Calculated properties

Crystal	Space group	Case	Functional	Result
K2TeO2F4	I4/m	on the lattice of Rb2TeO2F4	SevenNet-l3i5 (machine-learned potential)	arithmetic mean of the Voigt and Reuss shear moduli 5.00 GPa; aggregate Young's modulus Y (VRH) 11.96 GPa; elastic stiffness constant C11 10.22 GPa; elastic stiffness constant C12 0.98 GPa; elastic stiffness constant C13 5.36 GPa; elastic stiffness constant C33 23.83 GPa
Sr2ScO3F	P4/nmm	-	PBEsol	arithmetic mean of the Voigt and Reuss shear moduli 47.58 GPa; aggregate Young's modulus Y (VRH) 123.8 GPa; elastic stiffness constant C11 171.6 GPa; elastic stiffness constant C12 70.15 GPa; elastic stiffness constant C13 68.59 GPa
Ni5Ti2	R-3m	-	EAM (force field)	arithmetic mean of the Voigt and Reuss shear moduli 39.03 GPa; aggregate Young's modulus Y (VRH) 104.2 GPa; elastic stiffness constant C11 157.4 GPa; elastic stiffness constant C12 68.81 GPa; elastic stiffness constant C13 69.19 GPa; elastic stiffness constant C33 235.9 GPa
Pd2F5	C2/c	-	PET-OMat-S (machine-learned potential)	arithmetic mean of the Voigt and Reuss shear moduli 13.85 GPa; aggregate Young's modulus Y (VRH) 37.91 GPa; VRH Poisson's ratio 0.368; longitudinal wave velocity of the polycrystalline aggregate 3.576 km s⁻¹; polycrystalline transverse sound velocity 1.632 km s⁻¹; θD from elastic constants 227.0 K